Task: estimate the GGA-PBEsol result for NiMoSi2 (space group P2_1).
Answer: cell volume per atom 12.8 Å³/atom

Task: estimate the WC result for Pd3CoGe2 (space group Amm2).
Answer: density of states within about 0.2 eV of the Fermi energy 0.907 states/eV per atom, degree of spin polarisation around EF -50.99 % and maximum spin magnetic moment on a single atom 1.447 μ_B

Q: What does PBE+D3(BJ) give for O1-NiO2 (space group P-3m1) (-0.75% equibiaxial strain in (0001)) (remark: doubtful)?
A: The lattice parameter c is 4.422 angstrom.

Task: estimate the DFT-LDA result for FeCo2Si (space group Fm-3m) (remark: doubtful).
Answer: wavenumber of the lowest-lying optical phonon at the Brillouin zone centre (negative if imaginary) 194.3 cm^-1